| formula | system | method | remark | result |
|---|---|---|---|---|
| cluster of 6 Zn atoms on α-cristobalite SiO2(101) with 4.9 surface F per nm² | lowest-energy 3D or upright configuration | r2SCAN+rVV10 | - | shortest Zn-Zn distance in the cluster 2.48 Å; nearest-neighbor distance to a surface F atom 3.21 Å; net Bader charge of the cluster 0.13 e; net spin magnetization of the cluster by Hirshfeld partitioning 0.0 μ_B; binding energy of the cluster to the surface, relative to the free cluster in the same frozen geometry (positive if bound) 0.49 eV |
| hydroxylated m-HfO2(-111) slab with 2.3 singly coordinated and 2.3 bridge-bonded OH groups per nm² of surface | surface O atom (bonded to 2 Hf, and to Nb of the adsorbate; 0.6 Å below the adsorbate-free surface's top heavy atom) beside intact adsorbed NbCl5, adsorption density 0.76 nm⁻² | PBEsol ΔSCF on r2SCAN+rVV10 geometries | its lab check passed, but had no case like this; a bond of the surface opens | O 1s core-level binding energy (CLBE, from the surface's pre-adsorption vacuum level, aligned to one measured peak) 536.03 eV; O 1s CLS relative to the substrate component 0.69 eV |